Computed values

Q: What does r2SCAN give for PdAuGa4 (space group I41/amd)?
A: The distance between the nearest palladium and gallium atoms is 2.56 Å and the distance between the nearest gold and gallium atoms is 2.64 Å.

Q: What does HSE06 give for LuTeI (space group P3m1)?
A: The computed direct gap Eg^dir is 3.29 eV, the computed fundamental gap including spin–orbit effects is 2.23 eV and the computed direct gap Eg,dir with spin-orbit coupling included is 3.11 eV.

Task: estimate the r²SCAN+rVV10 result for InTiS₂ (space group P3m1).
Answer: enthalpy of formation -1.19 eV atom⁻¹

Q: What does r²SCAN+rVV10 give for ErIBr2 (space group C2/m)?
A: The effective mass of electrons in the layer plane is 0.79 m_e, the m*_DOS (electrons) is 0.90 m_e, the 300 K effective density of conduction-band states NC is 2.1e+19 cm⁻³, the energy separation between the two lowest conduction bands is 0.38 eV, the effective mass of holes is 1.3 m_e and the hole eff. mass (in-plane) is 1.7 m_e.